Computed values

Crystal; Space group; Case; Functional; Remark; Result
aqueous half-reaction [MoO(OH)3(H2O)] + H2O + H⁺ + e⁻ ⇌ [Mo(OH)4(H2O)2]; -; -; ωB97M-V/SMD//B3LYP-D4 with no outer waters; "this method missed its lab check; the method's mean absolute error on like measurements is 0.49 V"; E° vs SHE -0.40 V
a-In–Ga–Zn–O with cation ratio In:Ga:Zn = 3:1:1; -; "Zn atom (bonded to 4 O; to 5 O without the defect; 2.28 Å from the defect) at an O vacancy (charge +2; the missing O was bonded to 2 In and 2 Zn; nearest metals In at 2.0 Å, Zn at 2.3 Å, Zn at 2.3 Å, In at 3.0 Å and Zn at 3.4 Å)"; r2SCAN meta-GGA; "not checked against measurements; a learned potential made the glass; includes a lasting rearrangement of the glass; without the cell's charged background, about 0.2 eV higher per unit of positive charge; with the core hole its sign may differ"; "initial-state Zn 1s core-level shift (CLS) from the mean Zn binding energy in the defect-free film 0.20 eV; initial-state ΔBE(Zn 1s) vs. the same atom without the defect 0.40 eV"
aqueous conversion of [Ge(OH)2(H2O)] (trigonal pyramidal, singlet) to [Ge(OH)2(H2O)2] (seesaw, singlet); -; balanced by liquid water; LC-ωPBE-D3(BJ)/SMD//B3LYP-D4 with no outer waters; not checked against measurements; standard free energy change ΔG° at 25 °C 18.6 kJ mol⁻¹
aqueous equilibrium [Cr(H2O)6]³⁺ + C6H5O7³⁻ ⇌ [Cr(C6H5O7)(H2O)3] + 3 H2O; -; ligand, in any protonation state: citrate; PBE0-D3(BJ)/SMD//B3LYP-D4 with no outer waters; "the same calculation in ωB97M-V/SMD missed its lab check; the method's mean absolute error on like measurements is 8.8 log units"; lg K for complex formation at 25 °C 42.7
aqueous Si(OH)3-Cl + HF reaction (Si-Cl cleavage); -; 3 further explicit waters, etchant at 1 mol/L, direct path with no adduct; ωB97M-V/SMD//B3LYP-D4; this method missed its lab check; "gas-phase electronic contribution to the activation free energy at 25 °C 4.0 kJ mol⁻¹; contribution of implicit solvation to the free energy of activation at 25 °C -7.6 kJ mol⁻¹; zero-point vibrational energy (ZPVE) contribution to the Gibbs energy of activation at 25 °C 2.2 kJ mol⁻¹; thermal enthalpy part of the Gibbs energy barrier at 25 °C 0.7 kJ mol⁻¹; entropic contribution (−TΔS‡) to the Gibbs free energy of activation at 25 °C 46.9 kJ mol⁻¹"
amorphous In-Ga-Zn oxide (In:Ga:Zn = 2:1:1); -; "O atom (neighbours Ga at 1.82 Å (which has 4 O), In at 2.12 Å (6 O), Zn at 2.14 Å (5 O); 3.02 Å from the defect) at an O vacancy holding one H (charge +1; as H on metal; the missing O was bonded to 2 In and 1 Ga; nearest metals In at 2.1 Å, In at 2.1 Å, Ga at 2.8 Å, Zn at 3.7 Å and Ga at 3.9 Å)"; r2SCAN meta-GGA; "not checked against measurements; a learned potential made the glass; includes a lasting rearrangement of the glass; without the cell's charged background, about 0.2 eV higher per unit of positive charge; with the core hole its sign may differ"; "initial-state O 1s core-level shift (CLS) from the mean O binding energy in the defect-free film -0.53 eV; initial-state ΔBE(O 1s) vs. the same atom without the defect -0.42 eV"
amorphous InGaZnO4 with a low mass density of 4.75 g cm⁻³; -; "O atom (bonded to 2 Ga and 1 Zn; 3.07 Å from the defect) at interstitial H (charge +1; as a hydroxyl; nearest metals Ga at 2.4 Å, In at 2.6 Å, Zn at 2.8 Å, Ga at 3.2 Å and Zn at 3.3 Å)"; r2SCAN meta-GGA; "not checked against measurements; a learned potential made the glass; without the cell's charged background, about 0.2 eV higher per unit of positive charge; with the core hole its sign may differ"; "initial-state O 1s core-level shift (CLS) from the mean O binding energy in the defect-free film 0.41 eV; initial-state ΔBE(O 1s) vs. the same atom without the defect 0.76 eV"
defect complex of an oxygen vacancy and an added fluorine atom near the a-HfO2/a-In3GaZn2O8 heterointerface; -; 2.0 Å into the amorphous HfO2 from interface 1; HSE06 hybrid DFT; "one site in one model; a lower structure may be missing; not checked against measurements"; "E_bind of F (isolated-atom reference, positive = stable against loss of the atom), EF at the amorphous In3GaZn2O8 VBM 2.18 eV; fluorine binding energy (positive when bound, relative to the free atom) for a midgap Fermi level in amorphous In3GaZn2O8 3.31 eV; Eb(F) at EF = EC of a-In3GaZn2O8 (vs. free F atom, Eb > 0 means bound) 4.44 eV"
atomic H on the Ru(10-10) surface; -; 1.4 H atoms/nm², most stable site; BEEF-vdW on rescaled rev-vdW-DF2 geometries; the same calculation in rev-vdW-DF2 missed its lab check on pure metals; H binding energy on the surface relative to half a gas-phase H2 molecule (negative if exothermic) -0.38 eV
Li2AuGa; F-43m; (001) top surface, current in that plane and perpendicular to [110], single crystal with fully diffuse surfaces; r²SCAN + a Boltzmann size-effect model; "not checked against measurements; its bulk resistivity comes from a calculation that missed its lab check"; "electrical resistivity at T = 295 K for a square cross-section interconnect line with 5 nm width 26.3 μΩ cm; electrical resistivity at T = 295 K for a square cross-section interconnect line with 10 nm width 17.1 μΩ cm; electrical resistivity at T = 295 K for a square cross-section interconnect line with 20 nm width 12.6 μΩ cm"
bare W(110); -; "Mo(CO)6 adsorbed on a full inhibitor layer of benzotriazole (bound by benzotriazole → C6H5N3*; 2.0 per nm²), less one molecule per cell,, 1.48 nm² cell"; r²SCAN+rVV10; not checked against measurements; energy of molecular adsorption, with negative values meaning bound -0.56 eV
amorphous SiO2 with 4.1 OH per nm²; -; reaction acetone → C3H6O* (in which the surface's O-Si bond parts), 1.45 nm² cell, gas at 10 Pa; transition-state theory on rev-vdW-DF2//r²SCAN+rVV10; "this method missed its lab check on sticking probabilities; one patch of a glass that a learned potential made; the slab has a lower form; with estimated vibrations"; "log10 of the site-normalized net reaction rate in s⁻¹ at 150 °C, with competing channels neglected -13.6; log10 of the site-normalized net reaction rate in s⁻¹ at 250 °C, with competing channels neglected -11.3; log10 of the site-normalized net reaction rate in s⁻¹ at 350 °C, with competing channels neglected -9.8; log10 of the site-normalized net reaction rate in s⁻¹ at 450 °C, with competing channels neglected -8.7"